Mo2Sn3Ge (Fmm2) by PET-OMat-S (machine-learned potential) -> bulk modulus B0 119 GPa
lead magnesium sulfide Pb₂MgS₃ (P-3m1, #164) by PBEsol -> bulk modulus B0 65 GPa